We ran r²SCAN+U on V6Fe4Mn3O24(001) (space group P-1, #2) (top layer a half-occupied layer of O, then Fe) and found that its calculated band gap at the surface is 1.22 eV.
We ran r²SCAN+rVV10 with HSE06 band edges on F on S's site in Zn5Te4S (space group Imm2) and found that its no-phonon line energy for electron trapping by the defect in charge state 0 is 1.34 eV, its relaxation energy for electron capture in charge state 0 is 0.95 eV, its average vibrational quantum for electron capture by a centre of charge 0 is 15 meV, its lower-bound Huang-Rhys factor for capture of an electron by the defect with charge 0 is 65.2 and its classical electron capture barrier for charge state 0 is 0.04 eV.
We ran HSE06 on a pair made of hafnium incorporated on the aluminum sublattice and an aluminum monovacancy in theta-Al2O3 (space group C2/m, #12) (remark: v_Al(+2) can rearrange into a lower defect; the host may rearrange around v_Al(+2)) and found that its E_bind (Fermi energy at the valence band edge, positive if bound) is -0.56 eV.
We ran HSE06 on CrPSe2S2 (space group C2/m) and found that its calculated single-layer band gap is 1.98 eV.